Crystal, Symmetry, Functional, Result
Zr-Fe-In compound ZrFeIn5, P4/mmm, r2SCAN, total magnetic moment per atom 0.0 μB per atom
Ti-Ru compound Ti2Ru, Cmcm, r2SCAN, average QTAIM charge of Ti 0.93 e; average QTAIM charge of Ru -1.87 e
W-Fe-Ni compound WFe4Ni, F-43m, r2SCAN, total magnetic moment per atom 1.3 μB per atom
cesium lithium lead oxide (Cs2Li14Pb3O14), Immm, r2SCAN, avg. Bader vol. (Cs) 30.8 Å^3; avg. Bader vol. (Li) 3.0 Å^3; avg. Bader vol. (Pb) 14.0 Å^3; avg. Bader vol. (O) 16.7 Å^3